First-principles data

We ran PBEsol on HfSi in Pnma (on the lattice of TiSi) and found that its mean distance to the nearest neighbour is 2.453 Å and its mean distance from the Hf site to its 7 nearest neighbours is 2.607 Å.
We ran GLLB-SC on orthorhombic ZnCd2SeTe2 in Imm2 (+3% biaxial (100) strain at constant perpendicular cell length) and found that its hole mass (harmonic mean over directions) is 0.172 m_e.